With r²SCAN+U, we obtain for Li2MnTiO4 in P4122, #91 a bulk modulus B of 112 GPa.
Calculations on Cs12SiTe3F10 in Im-3m, #229 with HSE06 yield a calculated bandgap energy of 3.24 eV.
Calculations on the (0001) surface of Hf2CS2 in P-3m1 (slab: large) with RPBE yield a ΔE_H (RPBE) of 0.37 eV.
Calculations on the (1 0 2) face of BaMgSbF in P4/nmm, #129 with r2SCAN yield an E_vac − E_VBM of 3.62 eV.